Computed values

compound  space group  system  functional  result
Pt2PdNi3  C2  point defect Co_{Ni} (site 3 of 3), 1 out of 18  GGA-PBEsol  lattice constant a 4.535 Å; lattice constant b 7.950 Å; lattice constant c 4.506 Å; mean distance from the doped site to its 12 nearest neighbours 2.616 Å; change in volume per atom 0.047 %
TaTi2O6  P42/mnm  -  GGA-PBEsol  formation energy -3.02 eV per atom